{"formula": "Ni7Si3Sr", "sg": "P4/nmm, No. 129", "xc": "r²SCAN", "magnetic moment [Bohr magnetons per atom]": 0.0}
{"formula": "O2Tl2Zn", "sg": "C2/c, No. 15", "xc": "r²SCAN", "magnetic moment [Bohr magnetons per atom]": 0.0}
{"formula": "Ag2BiBr2F3", "sg": "C2/m", "xc": "HSE06", "magnetic moment [Bohr magnetons per atom]": 0.0}
{"formula": "Mg3Mn2N10Ti5", "sg": "P2_1/m, No. 11", "xc": "r²SCAN", "magnetic moment [Bohr magnetons per atom]": 0.0}
{"formula": "Cr2O9Ti2V2", "sg": "P-3c1, No. 165", "xc": "HSE06", "magnetic moment [Bohr magnetons per atom]": 0.0}
{"formula": "AsZr2", "sg": "I4/mmm, No. 139", "xc": "r2SCAN+rVV10", "magnetic moment [Bohr magnetons per atom]": 0.0}
{"formula": "W4BeB4", "sg": "C2/m", "xc": "r²SCAN", "magnetic moment [Bohr magnetons per atom]": 0.0}
{"formula": "Ce2Be17", "sg": "R-3m", "xc": "r²SCAN", "magnetic moment [Bohr magnetons per atom]": 0.0}